Calculations on ordered Mg0.625Zn0.375O (R-3m, #166) with DFT-HSE06 yield a calculated largest energy gap near the Fermi level of 3.839 eV and a calculated E_LUMO − E_HOMO of 3.839 eV.

With PET-OMAD-S (machine-learned potential), we obtain for the neutral point defect V_Pt (next to 4 Mg and 5 Sc) in intermetallic MgSc3Pt2 (Pmc2_1, #26) (24-atom cell, chemical potentials of the pure elements) a formation energy E_f of 3.13 eV.